[HSE06 hybrid DFT] GaIn₂N₃ (P4̄m2): theoretical widest DOS gap near the Fermi level EF = 1.043 eV, theoretical gap between the highest occupied and lowest unoccupied levels = 1.043 eV
[DFT (PBEsol)] ordered Mg₀.₂Cd₀.₈Se₀.₂Te₀.₈ (Cm), Br incorporated on the Te sublattice (site 1 of 4), 1 of 12 replaced: theoretical widest DOS gap near the Fermi level EF = 0.817 eV, theoretical gap between the highest occupied and lowest unoccupied levels = 0.000 eV